Simulation summary

[DFT-r2SCAN] ZB BeO containing 41.7% magnesium (cation basis), stress-free, one quasi-random Be28Mg20O48 cell (remark: not checked against measurements): energy relative to the wurtzite phase = 38.2 meV per formula unit
[G0W0@ωB97X-D3(BJ)//ωB97X-D3(BJ)] gaseous ScEt2(NH2), name: amidodiethylscandium (remark: not checked against measurements): BE of occupied level 13 (levels counted from the highest, degeneracies grouped) = 19.6 eV, BE of occupied level 14 (levels counted from the highest, degeneracies grouped) = 23.9 eV, BE of occupied level 15 (levels counted from the highest, degeneracies grouped) = 25.0 eV, BE of occupied level 16 (levels counted from the highest, degeneracies grouped) = 37.5 eV
[DFT-r2SCAN] an extra Na atom in amorphous Y2O3, charge +1, Fermi level at mid-gap, mean over cells' lowest sites (remark: not checked against measurements; a learned potential made the glass; the glass settled further in some cells): E_sol vs. bulk Na = -1.51 eV
[HSE06-D3(BJ)//r2SCAN+rVV10] (100) face of MgO with no preadsorbed species, etch step SF4(g) → F (on 1 Mg) + SF3 (on 2 Mg and 1 O), with the surface's Mg-O parted (SF4 breaking its S-F bond), 1.41 nm² cell (remark: the saddle covers only a later part of the step): computed transition-state bandgap of the thin slab with surface states = 4.65 eV
[RPBE//r2SCAN+rVV10] H-covered Ge(110), reaction Si(SiH3)4(g) + H* → Si(SiH3)3* + SiH4(g) (exchange with a surface group; the two bonds swap partners) at a surface Ge atom, 1.36 nm² cell (remark: not checked against measurements): adsorption energy of the reactant before it reacts (negative values mean binding) = 0.24 eV, overall reaction energy, from separated reactants to separated products = 0.34 eV
[r2SCAN+rVV10] alpha-quartz SiO₂(101̄0) carrying 7.6 vicinal silanols per square nanometre, band of the O-H stretch of hydrogen-bonded OH bonded to Hf and Si (the higher in wavenumber of 2 such; one mode per cell) at the reacting site after the step O-H* + HfCl4 → O-HfCl3* + HCl, 1.3 nm² cell (remark: such values missed their lab check in r2SCAN+rVV10; the product may have lower forms): harmonic wavenumber = 3593 cm⁻¹, ν̃_harm with H replaced by ²H = 2617 cm⁻¹
[r2SCAN+rVV10] ZrO₂ in the monoclinic P21/c phase, Y substituting on 6.25% of cation sites and H on 3.12% of anion sites, stress-free, one quasi-random Zr30Y2O62H2 cell: effective coordination number of yttrium = 6.9, average bond length of Y = 2.244 angstrom, effective coordination number of zirconium = 6.7, average bond length of Zr = 2.140 angstrom, effective coordination number of oxygen = 3.4, average bond length of O = 2.146 angstrom
[CCSD(T)//ωB97X-D3(BJ)] ligand-exchange reaction SiH(CH₃)₂(N(CH₃)₂) + BH₃ → SiH₂(CH₃)(N(CH₃)₂) + BH₂CH₃ in the gas phase (remark: not checked against measurements): 298 K activation enthalpy for the singlet channel measured from the separated-reactant asymptote = 42.2 kJ/mol
[PBE0-D3(BJ) on r2SCAN+rVV10 geometries] amorphous InGaZnO4, reaction Zn-O + NH3 → Zn-NH2 + H-O of one molecule with one Zn-O bond, at one 1.97 Å bond picked as typical, with the attacked Zn bonded to 5 O, and the leaving O to 1 Zn and 3 In at angles of 92°, 115° and 139° to the bond (remark: a learned potential made the glass): computed Eg(Γ) before the molecule arrives = 3.34 eV, computed zone-center band gap of the supercell with the intact molecule next to the reaction site = 3.23 eV
[HSEsol] monoclinic HfO₂ (P2₁/c), nearest-neighbor Sn(Hf)–Lu(Hf) pair, in its lowest form at each charge (remark: not checked against measurements): V_rel (q = 0) = 6.9 Å^3
[r2SCAN ΔSCF on r2SCAN+rVV10 geometries] (0001)-oriented wurtzite-phase ZnO, surface-hydroxylated to 5.6 bridging OH groups/nm², P atom (bonded to 3 H, and to Zn of the surface) of intact adsorbed PH3, coverage 0.92 per nm² (remark: its lab check passed, but had no case like this; the slab has an unscreened polarization field; the slab's own field lowers the top's lines by roughly 0.2 eV against the substrate's; a bond of the surface opens): P 2p3/2 core-level binding energy (CLBE, from the surface's pre-adsorption vacuum level, aligned to one measured peak) = 135.22 eV
[r2SCAN+rVV10] Mo(100) surface carrying 20.2 adsorbed hydrogen atoms per nm², with no termination before adsorption, reaction 1/2 H2(g) → H(surface), 0.79 nm² cell (remark: this method missed its lab check; r2SCAN+rVV10's magnetism here may be an artefact): average reaction energy from zero to this coverage = -0.69 eV, mean energy of reaction for raising the coverage from 15.2 per nm² to this value = -0.68 eV
[r2SCAN + one-dimensional multiphonon theory with HSE06 coupling] β-Ga₂O₃ (C2/m), point defect Au(Ga), on the Ga site with 6 O neighbours at a mean 2.00 Å, net spin 0 μB at charge 0 and 1 μB at charge -1 (remark: such values missed their lab check badly, and real capture can be far faster): direct multiphonon electron capture cross-section at 300 K, charge state 0 = 5.9e-17 cm²
[DD-r2SCAN] rutile TiO₂, point defect Fe(Ti), net spin 4 μB at charge 0 and 5 μB at charge -1 (remark: depends on the cell's size): charge-state transition level (0/-) referenced to the VBM = 0.71 eV, charge-state transition level (0/-) under the CBM = 2.76 eV
[DFT-HSE06] triclinic ordered GeSe₀.₇₅S₀.₂₅ (P1̄), point defect Te(Se), an ordered alloy, on the 2i site with 3 Ge neighbours at a mean 2.56 Å, with the pure elements as reservoirs (remark: not checked against measurements): defect formation energy E^f for a mid-gap Fermi level = 0.52 eV, most stable charge state with the Fermi level at midgap = 0.00 e, E_form at the VBM (q = 0) = 0.52 eV
[rev-vdW-DF2] SiH₂I₂ adsorbed on the F-precovered Si-terminated C54-TiSi₂(111) surface (15.4 F/nm²), 1.36 nm² cell (remark: the surface itself rearranges; the layer rearranges into a lower form than its reference; the layer has a lower arrangement that the search missed; may include a further rebuilding of the surface): maximum I–Si bond distance in the adsorbate = 2.46 angstrom, internal Si-H bond length of the adsorbate = 1.49 angstrom